| Formula | Case | Functional | Remark | Result |
|---|---|---|---|---|
| a-SiO2 slab with 4.1 surface OH per nm² | reaction O-[C5H13O2Si]* + HfI4 → O-HfI3* + [C5H13O2Si]I at a full inhibitor layer of trimethoxy(propyl)silane (bound by Si(nPr)(OMe)3 + H* → SiC5H13O2* + CH4O; 2.8 per nm²), less one molecule per cell,, supercell area 1.45 nm², p_gas = 10 Pa | transition-state theory on r²SCAN+rVV10 | not checked against measurements; one patch of a glass that a learned potential made; the slab has a lower form; with estimated vibrations | log10 of the net rate per site in s⁻¹ at 150 °C, ignoring competing reactions -13.7; log10 of the net rate per site in s⁻¹ at 250 °C, ignoring competing reactions -9.1; log10 of the net rate per site in s⁻¹ at 350 °C, ignoring competing reactions -7.7 |
| a-Al2O3 slab with 7.2 surface OH per nm² | reaction [C6H4N3]* + Mo(CO)6 → [C6H4N3]Mo(CO)5* + CO at a full inhibitor layer of benzotriazole (bound by benzotriazole + OH* → C6H4N3* + H2O; 3.6 per nm²), supercell area 1.11 nm², p_gas = 10 Pa | transition-state theory on rev-vdW-DF2//r²SCAN+rVV10 | not checked against measurements; one patch of a glass that a learned potential made; the slab has a lower form; with estimated vibrations | log10 of the net rate per site in s⁻¹ at 150 °C, ignoring competing reactions -17.7; log10 of the net rate per site in s⁻¹ at 250 °C, ignoring competing reactions -14.4; log10 of the net rate per site in s⁻¹ at 350 °C, ignoring competing reactions -12.1 |
| pristine Ru(0001) | reaction [C6H17N2Si]* + Ru(tmm)(CO)3 → [C6H17N2Si]Ru(tmm)(CO)2* + CO (Ru(tmm)(CO)3 = tricarbonyl(trimethylenemethane)ruthenium) at a full inhibitor layer of bis(dimethylamino)dimethylsilane (bound by SiMe2(NMe2)2 → SiC6H17N2* + ½ H2; 1.9 per nm²), supercell area 1.57 nm², p_gas = 10 Pa | transition-state theory on rev-vdW-DF2//r²SCAN+rVV10 | not checked against measurements; an unconfirmed saddle; with estimated vibrations | log10 of the net rate per site in s⁻¹ at 150 °C, ignoring competing reactions -19.1; log10 of the net rate per site in s⁻¹ at 250 °C, ignoring competing reactions -15.7; log10 of the net rate per site in s⁻¹ at 350 °C, ignoring competing reactions -13.4 |
| bare W(110) | reaction Mo(NtBu)2(NMe2)2 → Mo(NtBu)(NMe2)2* + NtBu* (Mo(NtBu)2(NMe2)2 = bis(tert-butylimido)bis(dimethylamido)molybdenum) at a full inhibitor layer of butanal (bound by butanal → C4H7O* + ½ H2; 4.0 per nm²), less one molecule per cell,, 1.48 nm² cell, gas at 10 Pa | transition-state theory on optB88-vdW//r²SCAN+rVV10 | not checked against measurements; a product has no bond to the surface, and might desorb; an unconfirmed saddle; its electronic state is in doubt; the product can fall back, so it assumes a further step that takes 1 s; with estimated vibrations | log10 of the net rate per site in s⁻¹ at 150 °C, ignoring competing reactions -20.4; log10 of the net rate per site in s⁻¹ at 250 °C, ignoring competing reactions -19.4; log10 of the net rate per site in s⁻¹ at 350 °C, ignoring competing reactions -19.4 |
| bare Cu(111) | reaction Ru(EtCp)2 → C14H17Ru* + H* (by C-H scission; Ru(EtCp)2 = bis(ethylcyclopentadienyl)ruthenium) at a full inhibitor layer of HCOOH (bound by HCOOH → CHO2* + ½ H2; 6.7 per nm²), less one molecule per cell,, 1.48 nm² cell, gas at 10 Pa | transition-state theory on optB88-vdW//r²SCAN+rVV10 | not checked against measurements; an unconfirmed saddle; assumes that the H is carried off; with estimated vibrations | log10 of the net rate per site in s⁻¹ at 150 °C, ignoring competing reactions -9.2; log10 of the net rate per site in s⁻¹ at 250 °C, ignoring competing reactions -7.6; log10 of the net rate per site in s⁻¹ at 350 °C, ignoring competing reactions -6.4 |
| clean TiN (100) facet | reaction CF3COOH → O2CCF3* + H* (with the H going to the surface's N), supercell area 1.16 nm², p_gas = 10 Pa | transition-state theory on rev-vdW-DF2//r²SCAN+rVV10 | this method missed its lab check on sticking probabilities; no saddle was found; the product can fall back, so it assumes a further step that takes 1 s | log10 of the net rate per site in s⁻¹ at 150 °C, ignoring competing reactions 4.4; log10 of the net rate per site in s⁻¹ at 250 °C, ignoring competing reactions 2.9; log10 of the net rate per site in s⁻¹ at 350 °C, ignoring competing reactions 0.2; log10 of the net rate per site in s⁻¹ at 450 °C, ignoring competing reactions -1.7 |
| a-HfO2 slab with 6.7 surface OH per nm² | reaction O-H* + HfCp2Me2 → O-Hf(C5H5)2Me* + CH4 (HfCp2Me2 = bis(cyclopentadienyl)dimethylhafnium) at a full inhibitor layer of butanethiol (bound by BuSH + OH* → C4H9S* + H2O; 3.3 per nm²), less one molecule per cell,, supercell area 1.19 nm², p_gas = 10 Pa | transition-state theory on rev-vdW-DF2//r²SCAN+rVV10 | not checked against measurements; from a constrained structure, not a true saddle; one patch of a glass that a learned potential made; the top may be a constrained point on the way into the layer; with estimated vibrations | log10 of the net rate per site in s⁻¹ at 150 °C, ignoring competing reactions -0.4; log10 of the net rate per site in s⁻¹ at 250 °C, ignoring competing reactions -0.8; log10 of the net rate per site in s⁻¹ at 350 °C, ignoring competing reactions -1.1 |
| amorphous Si3N4 with 4.3 NH2 and 4.3 NH per nm² | reaction N-H* + Hf(NEtMe)4 → N-Hf(NEtMe)3* + HNEtMe (Hf(NEtMe)4 = tetrakis(ethylmethylamido)hafnium) at a full inhibitor layer of butanal (bound by butanal → C4H8O*; 0.9 per nm²), 1.16 nm² cell, gas at 10 Pa | transition-state theory on HSE06-D3(BJ)//r²SCAN+rVV10 | not checked against measurements; crowded by its periodic images; its edge-sharing tetrahedra may be unusually reactive; one patch of a glass that a learned potential made; the slab has a lower form; with estimated vibrations | log10 of the net rate per site in s⁻¹ at 150 °C, ignoring competing reactions 3.6; log10 of the net rate per site in s⁻¹ at 250 °C, ignoring competing reactions 2.0; log10 of the net rate per site in s⁻¹ at 350 °C, ignoring competing reactions 0.8 |